Calculated properties

Calculations on substitutional Y on the Ti site at the C49-TiSi$_2$(010)/Si$_{0.5}$Ge$_{0.5}$(001) interface (sheet concentration of 0.81×10¹⁴ atoms/cm²) with r²SCAN (remark: an idealized interface; this method failed its lab check) yield a segregation energy from bulk C49-TiSi$_2$ of -1.68 eV and a change in n-type Schottky barrier height (doped − undoped) of 0.01 eV.

Calculations on PtSTe on MoTeS with r²SCAN+rVV10 with HSE06 band edges (remark: this method failed a lab check: barrier for holes) yield a VBO (MoTeS relative to PtSTe) of -1.065 eV.

With a dielectric-dependent hybrid with spin–orbit coupling, we obtain for the LaYO$_3$/Pb$_{0.5}$Ba$_{0.5}$ZrO$_3$ interface (substrate: LaYO$_3$(001)) a VBO (LaYO3 relative to Pb0.5Ba0.5ZrO3) of -0.405 eV, a calculated band gap of LaYO$_3$ of 6.857 eV and a calculated band gap of Pb0.5Ba0.5ZrO3 of 4.571 eV.

Calculations on R-3m Sr3P2O8(0001) on P63mc GaN(10-10) with r²SCAN+rVV10 with HSE06 band edges yield a VBO (Sr$_3$P$_2$O$_8$ relative to GaN) of -1.67 eV and a CBO (Sr$_3$P$_2$O$_8$ relative to GaN) of 2.66 eV.